Computed values

| Formula | System | Method | Remark | Result |
|---|---|---|---|---|
| α-cristobalite SiO2(101) with 4.9 single silanols per nm² | reaction Mo(CO)6 → Mo(CO)5* + CO (neutral ligand's displacement), 1.63 nm² cell | r²SCAN+rVV10 | not checked against measurements | ΔE‡ (from the adsorbed state) 1.32 eV; transition-state energy relative to the separated reactants 0.76 eV; activation energy of the reverse reaction starting from the adsorbed products 0.51 eV; effective energy barrier including the desorption step (largest climb from any state to any later state) 1.32 eV |
| otherwise H-covered Si(110) | reaction Ga(CH3)3(g) → Ga(CH3)2* + CH3* (dissociative adsorption) at two bonded surface atoms (bare Si and bare Si), 1.25 nm² cell | rev-vdW-DF2//r²SCAN+rVV10 | r2SCAN+rVV10 missed its lab check on barriers; the saddle may be that of another motion | ΔE‡ (from the adsorbed state) 0.04 eV; transition-state energy relative to the separated reactants -0.62 eV; Eb,rev from an intermediate state 2.02 eV; ΔE‡_overall, largest rise from any state to a subsequent one 0.04 eV |